Simulation summary

| formula | case | functional | result |
|---|---|---|---|
| gas-phase protolytic ligand exchange between WBr5 and (CH3)3CNH2 forming W((CH3)3CNH)Br4 and HBr | - | ωB97X-D3(BJ) | W-Br distance (reacting bond in the first reactant) 2.39 Å; W-Br Mayer bond order (reacting bond in the first reactant) 1.20; Hirshfeld charge on the W in the first reactant 0.39 e; H-N distance (reacting bond in the second reactant) 1.02 Å; H-N Mayer bond order (reacting bond in the second reactant) 0.99 |
| anatase (TiO2) | Ni on the Ti site (Ni_Ti), charge -2, spin 1, about D2d symmetry, nucleus: O with 2 Ti at 1.83 to 1.91 Å and 1 Ni at 2.01 Å, 2.01 Å from the atom with the most spin, mean of 4 alike | PBEsol on HSE06 geometries | isotropic ¹⁷O hyperfine coupling a -25.1 MHz; axial ¹⁷O hyperfine coupling b (A∥ = a + 2b) -4.23 MHz; quadrupole coupling eQVzz/h of ¹⁷O -1.74 MHz; net spin on the atom (in its Voronoi cell) 0.049 electrons |